First-principles data

- zincblende beryllia: hybrid DFT (HSE06) theoretical band gap 8.68 eV; vs experiment: BeO (P63mc): band gap 10.6 eV
- GdSc3O6 (space group Pcca, orthorhombic): DFT (r2SCAN) volume 12.8 A^3/atom
- Sr6Y2Al4O15 (space group C2, monoclinic): DFT (r2SCAN) elastic shear modulus 59 GPa, E-modulus 148 GPa
- Pd6S(11-21) (space group P-31c, trigonal): DFT (r2SCAN) surface energy σ 1.32 J/m^2
- Zn2MnSnO6 (space group P-1, triclinic): r2SCAN+U+rVV10 largest site-resolved magnetic moment 2.64 μ_B, magnetization 0.00 T, E(lowest non-FM order) − E(FM) -3 meV per magnetic atom
- Mn3TiO6 (space group P31m): r2SCAN+U volume 10.7 A^3/atom
- ZnSiO3 (zinc metasilicate) (space group R3c, rhombohedral): hybrid DFT (HSE06) theoretical band gap 5.83 eV
- PdGaF7 (space group P-1): r2SCAN+rVV10 density 4.95 g/cm^3, energy relative to competing phases 14 meV atom⁻¹, atomization energy per atom 3.59 eV atom⁻¹